A Ga atom (bonded to 4 O; 3.60 Å from the defect) at an O vacancy holding one H (charge +1; as H on metal; the missing O was bonded to 1 In and 2 Ga; nearest metals Ga at 1.7 Å, In at 2.0 Å, Ga at 2.6 Å, Ga at 3.3 Å and In at 3.4 Å) in amorphous In-Ga oxide (In:Ga = 1:2) was studied in LAK on r²SCAN geometries (remark: such values missed their lab check; a learned potential made the glass), where its ⁷¹Ga quadrupolar coupling constant C_Q equals -11.1 MHz.
Within HSE06 on r²SCAN geometries, a Ga atom (bonded to 6 O at 1.90 to 2.03 Å) in a-In-Ga-O (cation ratio In:Ga = 2:1) (quenched structure 3, no defects) (remark: such values missed their lab check; a learned potential made the glass) is found to have a ⁷¹Ga quadrupolar coupling constant C_Q of -10.8 MHz.
A Ga atom (bonded to 5 O; to 4 O without the defect; 3.66 Å from the defect) at an O vacancy holding two H (charge +2; as one H on metal and a hydroxyl; the missing O was bonded to 3 Ga; nearest metals Ga at 1.7 Å, Ga at 2.1 Å, Ga at 2.9 Å, Ga at 3.3 Å and Ga at 3.4 Å) in amorphous-phase Ga<sub>2</sub>O<sub>3</sub> was studied in r2SCAN (remark: such values missed their lab check; a learned potential made the glass), where its ⁷¹Ga quadrupolar coupling constant C_Q equals -26.3 MHz and its EFG tensor asymmetry equals 0.14.
A Ga atom (bonded to 4 O; to 5 O without the defect; 2.31 Å from the defect) at an O vacancy holding one H (charge +1; as H on metal; the missing O was bonded to 2 Ga and 2 Zn; nearest metals Zn at 1.7 Å, Ga at 1.9 Å, Ga at 2.3 Å, Zn at 2.4 Å and Ga at 3.4 Å) in amorphous phase of In-Ga-Zn-O with 1:3:2 cation stoichiometry was studied in r2SCAN (remark: such values missed their lab check; a learned potential made the glass), where its ⁷¹Ga quadrupolar coupling constant C_Q equals 17.6 MHz and its EFG tensor asymmetry equals 0.48.